SiMe3(NMe2) adsorbed on β-Si3N4(10-10) with 4.5 NH2 and 4.5 NH per nm², associative (non-dissociative) adsorption at 0.76 nm⁻²; HSE06-D3//r2SCAN+rVV10 (remark: not checked against measurements); adsorption energy, defined as E(adsorbate/surface) − E(surface) − E(free adsorbate): -0.80 eV
N2H4 adsorbed on bare hexagonal La2O3(0001), coverage 0.83 per nm², intact; r2SCAN+rVV10; adsorption energy, defined as E(adsorbate/surface) − E(surface) − E(free adsorbate): -0.86 eV
protolytic elimination of HBr from MoO$_{2}$BrF + HF to form MoO$_{2}$F$_{2}$ in the gas phase; transition-state theory with Eckart tunneling on r2SCAN-D4//ωB97X-D3(BJ) (remark: the same calculation in ωB97M-V missed its lab check on rates); log10 of the high-pressure-limit rate constant (cm³ molecule⁻¹ s⁻¹) at 100 °C: -17.2; log10 of the high-pressure-limit rate constant (cm³ molecule⁻¹ s⁻¹) at 200 °C: -16.4; log10 of the high-pressure-limit rate constant (cm³ molecule⁻¹ s⁻¹) at 300 °C: -15.8; log10 of the high-pressure-limit rate constant (cm³ molecule⁻¹ s⁻¹) at 400 °C: -15.3
bixbyite Y$_{2}$O$_{3}$, Sn at the Y position, charge -2, spin 1/2, on the Y site with 6 O at a mean 2.28 Å, about C3 symmetry, nucleus: O with 4 Y at 2.25 to 2.32 Å, 5.57 Å from the atom with the most spin, mean of 3 alike; PBEsol on HSE06 geometries (remark: this charge is never the stable one); isotropic ¹⁷O hyperfine constant A$_{iso}$: -2.55 MHz; ¹⁷O dipolar hyperfine coupling T (A∥ = a$_{iso}$ + 2T): -0.48 MHz; e²qQ/h for ¹⁷O: -0.90 MHz; integrated spin magnetization in the atom's Voronoi volume: 0.004 electrons
H interstitial in an amorphous In-W mixed oxide (In:W = 5:1 by moles of metal), realization no. 4 of the 165-atom cell, electron chemical potential at the CBM, atomic reference ½H$_{2}$; HSE06 (relaxed in HSE06) (remark: a learned potential made the glass; not checked against measurements; includes a lasting rearrangement of the glass); formation energy at the energetically preferred site for a hydroxyl beside a pair of trapped electrons, net charge -1: -0.62 eV
amorphous In-Ga mixed oxide with a molar In-to-Ga ratio of 2:1, O atom (bonded to 2 In and 1 Ga; 3.19 Å from the defect) at interstitial H (charge -1; as H on metal; nearest metals In at 1.9 Å, In at 1.9 Å, Ga at 2.6 Å, In at 3.2 Å and Ga at 3.3 Å); r²SCAN (remark: such values missed their lab check; a learned potential made the glass; usually not the lowest form at this charge; includes a lasting rearrangement of the glass); ¹⁷O quadrupole coupling constant (C_Q): 3.60 MHz; electric field gradient asymmetry parameter: 0.64
clean Ge(001)-2x1, reaction PH2C(CH3)3(g) → PHC(CH3)3* + H* (dissociative adsorption) at neighbouring atoms of two dimers in one row (bare Ge and bare Ge), 2.56 nm² surface cell; rev-vdW-DF2//r2SCAN+rVV10 (remark: not checked against measurements); precursor-state adsorption energy before reaction (negative = bound): -1.24 eV; product energy referenced to the separated reactants: -1.09 eV
WN (Pm$\bar{3}$m), single additional Sb atom, kick-out configuration on an W site; r²SCAN; net Bader charge of antimony: 1.31 e; magnetic moment on the Sb atom: 0 μB; defect relaxation volume: 13.6 Å³; shortest antimony-nitrogen distance: 2.11 Å